interstitial C at the Σ27 35.4° asymmetric GB (1 -4 1)/(-11 -4 5) in fcc Ir, site ranked 18 of 148 from the most stable by a learned potential, 1.06 solute atoms per nm² by DFT-r2SCAN (remark: not checked against measurements) -> segregation energy from its most stable site in bulk Ir (negative if bound) -1.78 eV